First-principles data

Crystal	Symmetry	Functional	me* [mₑ]
In3GaN4	No. 121	HSE06 with spin-orbit coupling where it matters, over all directions	0.10
Cd9O2S7	No. 4	HSE06 with spin-orbit coupling where it matters, over all directions	0.18
BiMg2InO6	No. 146	HSE06 with spin-orbit coupling where it matters, over all directions	0.36
Hg4InGa7O16	No. 12	HSE06 with spin-orbit coupling where it matters, over all directions	0.21